crystal & symmetry & method & remark & average electron effective mass [m0] \\
\hline
hexagonal CaGaAsO & #186 & GGA-PBEsol & doubtful & 0.13 \\
RbKAuP & Ama2 & r²SCAN & - & 0.36 \\
rhombohedral BaSrPCl & #160 & GLLB-SC & - & 0.54 \\
rhombohedral MgZn4Se3Te2 & #160 & PBEsol+D3 & - & 0.10 \\
orthorhombic Mg2Cd2STe3 & #25 & r2SCAN+D4+SOC & - & 0.18 \\
Ca2SrZr2O7 & I4/mmm & AM05 & - & 0.52 \\
monoclinic MgCdO2 & #15 & OFR2 & - & 0.25 \\
tetragonal Ag2HgGeSe4 & #121 & TASK & - & 0.06 \\
HgAlAsSe & R3m & MVS & - & 0.14 \\
cubic NaLuRuH6 & #216 & r²SCAN & - & 0.65 \\
orthorhombic Ga2BP3 & #36 & GGA-PBEsol & - & 0.30 \\
monoclinic HfSnPtSe6 & #8 & TASK & - & 0.83 \\
monoclinic Bi4SeS3Te2 & #6 & r²SCAN & - & 0.18 \\
monoclinic Na2BiSbSe4 & #10 & r²SCAN & - & 0.19 \\
tetragonal Cs3Au2Br & #123 & GGA-PBEsol & doubtful & 0.36 \\
trigonal HfTi2GeC4 & #156 & r²SCAN & - & 0.53 \\